First-principles data

Compound  Symmetry  Method  Result
LaCu2P2  P-3m1  r2SCAN  bare Drude plasma energy 4.12 eV; smallest principal value of unscreened ħω_p 3.98 eV; lowest-energy plasmon 15.50 eV; opaque-surface solar absorptance α_sol 55 %; luminous transmittance of a 10 nm thick film 44 %; hyperbolic window width 0.00 eV
ScMgSn4  I4/mcm, no. 140  r2SCAN  bare Drude plasma energy 4.66 eV; smallest principal value of unscreened ħω_p 3.55 eV; lowest-energy plasmon 13.62 eV; plasmonic quality factor −ε1/ε2 at 633 nm 0.29; opaque-surface solar absorptance α_sol 33 %; luminous transmittance of a 10 nm thick film 22 %
Sr2Pt4AgZn3  P-4m2, no. 115  r2SCAN  bare Drude plasma energy 3.73 eV; smallest principal value of unscreened ħω_p 3.39 eV; plasmonic quality factor −ε1/ε2 at 633 nm 0.25; opaque-surface solar absorptance α_sol 40 %; luminous transmittance of a 10 nm thick film 28 %; hyperbolic window width 0.00 eV
La2Ni2SbP  P-6m2, no. 187  r2SCAN  bare Drude plasma energy 2.70 eV; smallest principal value of unscreened ħω_p 1.46 eV; lowest-energy plasmon 13.60 eV; opaque-surface solar absorptance α_sol 55 %; luminous transmittance of a 10 nm thick film 33 %; hyperbolic window width 0.00 eV
Y4TeS3  P63/mmc  r2SCAN  bare Drude plasma energy 2.58 eV; smallest principal value of unscreened ħω_p 1.64 eV; lowest-energy plasmon 17.50 eV; plasmonic quality factor −ε1/ε2 at 633 nm 1.6; opaque-surface solar absorptance α_sol 37 %; luminous transmittance of a 10 nm thick film 61 %
MgNi2In  P6_3/mmc, no. 194  r2SCAN  bare Drude plasma energy 5.60 eV; smallest principal value of unscreened ħω_p 5.18 eV; lowest-energy plasmon 13.14 eV; plasmonic quality factor −ε1/ε2 at 633 nm 0.41; opaque-surface solar absorptance α_sol 39 %; luminous transmittance of a 10 nm thick film 39 %
SrAgGaSn2  I-4m2, no. 119  r2SCAN  bare Drude plasma energy 3.39 eV; smallest principal value of unscreened ħω_p 2.95 eV; lowest-energy plasmon 11.85 eV; opaque-surface solar absorptance α_sol 42 %; luminous transmittance of a 10 nm thick film 18 %; hyperbolic window width 0.00 eV
BaAg10Zn2  Fmmm  r2SCAN  bare Drude plasma energy 4.98 eV; smallest principal value of unscreened ħω_p 4.84 eV; lowest-energy plasmon 7.43 eV; plasmonic quality factor −ε1/ε2 at 633 nm 1.8; opaque-surface solar absorptance α_sol 21 %; luminous transmittance of a 10 nm thick film 36 %
Cu6InAl6  Immm, no. 71  r2SCAN  bare Drude plasma energy 6.70 eV; smallest principal value of unscreened ħω_p 6.58 eV; lowest-energy plasmon 15.00 eV; plasmonic quality factor −ε1/ε2 at 633 nm 0.58; opaque-surface solar absorptance α_sol 22 %; luminous transmittance of a 10 nm thick film 14 %
HfNb2  I4/mmm, no. 139  r2SCAN  bare Drude plasma energy 5.84 eV; smallest principal value of unscreened ħω_p 4.60 eV; lowest-energy plasmon 12.78 eV; plasmonic quality factor −ε1/ε2 at 633 nm 0.28; opaque-surface solar absorptance α_sol 34 %; luminous transmittance of a 10 nm thick film 24 %
Ti4AlC2Se  P-6m2, no. 187  r2SCAN  bare Drude plasma energy 2.84 eV; smallest principal value of unscreened ħω_p 1.91 eV; lowest-energy plasmon 20.08 eV; opaque-surface solar absorptance α_sol 48 %; luminous transmittance of a 10 nm thick film 29 %; hyperbolic window width 0.00 eV
Mg3In  Pmmm  r2SCAN  bare Drude plasma energy 7.79 eV; smallest principal value of unscreened ħω_p 7.32 eV; lowest-energy plasmon 11.27 eV; plasmonic quality factor −ε1/ε2 at 633 nm 1.8; opaque-surface solar absorptance α_sol 14 %; luminous transmittance of a 10 nm thick film 17 %